First-principles data

RuCuSb6 in C2/m by r2SCAN+rVV10 → magnitude of CQ(Cu) 4.08 MHz, highest Cu NQR frequency 2.33 MHz
C₄H₁₀I₃NZr in P1̄ by r2SCAN+rVV10 → 11 component of the elastic stiffness tensor in Voigt notation 21.0 GPa, 12 component of the elastic stiffness tensor in Voigt notation 3.1 GPa, 13 component of the elastic stiffness tensor in Voigt notation 7.3 GPa, 22 component of the elastic stiffness tensor in Voigt notation 11.5 GPa, 23 component of the elastic stiffness tensor in Voigt notation 3.2 GPa, 33 component of the elastic stiffness tensor in Voigt notation 23.5 GPa
GdCu3Mn4O12 in Im-3 by r2SCAN+U → computed band-gap energy 0.0 eV
Cl6 Fr2 Na1 Tl1 in Fm3̄m by r2SCAN+rVV10 → average volume of francium atoms by Bader partitioning 41.5 Å³, average volume of sodium atoms by Bader partitioning 8.8 Å³, average volume of thallium atoms by Bader partitioning 17.1 Å³, average volume of chlorine atoms by Bader partitioning 32.0 Å³
Ag1 Sb1 Sr1 Te3 in P2₁/m by r2SCAN+rVV10 → me*[010] 0.12 m₀, electron effective mass along a direction 5° from [100] 0.34 m₀, electron effective mass in a direction tilted 5 degrees from the perpendicular to the ab plane 4.3 m₀
Au2 Ca1 Ga3 in C2/m by DFT-r2SCAN → volume 20 Å³/atom
Cu2 Se3 Si1 in Cmc2₁ by DFT-r2SCAN → bulk-to-shear modulus ratio 2.26, longitudinal sound velocity vL 4.66 km/s, transverse acoustic velocity 2.46 km/s, mean sound speed 2.75 km/s, characteristic Debye temperature Θ 298 K, κL,min 0.71 W/mK
BaBi2O4 in C2/m by r2SCAN+rVV10 → b-axis hole mass mh,b 1.2 m₀, hole effective mass at 9° from the a axis 3.2 m₀, mh at 9° to the (001) plane normal 5.0 m₀
In2 O7 Rb2 Sc2 in P3̄1m by DFT-r2SCAN → in-plane (ab) electron effective mass 0.50 m₀, c-axis electron effective mass 0.52 m₀
Cs2 I6 In1 Tl1 in R3̄ by r2SCAN+rVV10 → shortest In–I bond length 2.92 Å, shortest Tl–I bond length 3.32 Å, shortest Cs–I bond length 3.87 Å
Ir5 Nb4 Ru4 in I4/m by DFT-r2SCAN → occupation n_4d per Nb atom 4.1, normalized first moment of the occupied Nb 4d projected density of states about EF -3.29 eV, occupation n_4d per Ru atom 7.2, normalized first moment of the occupied Ru 4d projected density of states about EF -2.99 eV, occupation n_5d per Ir atom 7.8, normalized first moment of the occupied Ir 5d projected density of states about EF -3.71 eV
Rb3UNp3Se8 in R-3m by r2SCAN+rVV10 → effective hole mass parallel to the ab plane 1.8 m₀